Simulation summary

1. disilicon dinitride oxide (Si2N2O) (Cmc2_1), N vacancy paired with a F substitutional on O, charge -1, spin 1/2, about C1 symmetry, nucleus: N with 3 Si at 1.69 to 1.82 Å, 1.82 Å from the atom with the most spin: HSE06 principal component of A(¹⁴N) with the smallest absolute value 25.7 MHz, nitrogen-14 hyperfine interaction tensor eigenvalue with the middle absolute value 26.1 MHz, ¹⁴N hyperfine A-tensor eigenvalue with the largest absolute value 32.1 MHz, core spin-polarisation contribution to the ¹⁴N Fermi contact term -1.33 MHz
2. gallium mononitride (GaN), Ga vacancy paired with a Si substitutional on Ga, charge -1, spin 1/2, about C1 symmetry, nucleus: N with 4 Ga at 1.94 to 1.96 Å, 2.97 Å from the atom with the most spin: HSE06 principal component of A(¹⁴N) with the smallest absolute value 2.72 MHz, nitrogen-14 hyperfine interaction tensor eigenvalue with the middle absolute value 2.73 MHz, ¹⁴N hyperfine A-tensor eigenvalue with the largest absolute value 8.73 MHz, core spin-polarisation contribution to the ¹⁴N Fermi contact term -1.87 MHz
3. beta-trisilicon tetranitride (P6_3/m), C substitutional on Si paired with a B substitutional on Si, charge +1, spin 1, about Cs symmetry, nucleus: N with 3 Si at 1.70 to 1.73 Å, 2.59 Å from the atom with the most spin: HSE06 principal component of A(¹⁴N) with the smallest absolute value 1.05 MHz, nitrogen-14 hyperfine interaction tensor eigenvalue with the middle absolute value 1.15 MHz, ¹⁴N hyperfine A-tensor eigenvalue with the largest absolute value 8.11 MHz, core spin-polarisation contribution to the ¹⁴N Fermi contact term -2.16 MHz
4. aluminium nitride (AlN), Al on the N site, charge +1, spin 3/2, about C3v symmetry, nucleus: N with 4 Al at 1.88 to 1.89 Å, 2.95 Å from the atom with the most spin, mean of 3 alike: HSE06 principal component of A(¹⁴N) with the smallest absolute value 7.34 MHz, nitrogen-14 hyperfine interaction tensor eigenvalue with the middle absolute value 7.36 MHz, ¹⁴N hyperfine A-tensor eigenvalue with the largest absolute value 11.7 MHz, core spin-polarisation contribution to the ¹⁴N Fermi contact term -1.29 MHz